Calculations on AgCuIn2S4 [I-4] with HSE03 yield a calculated VBM–CBM gap of 0.96 eV.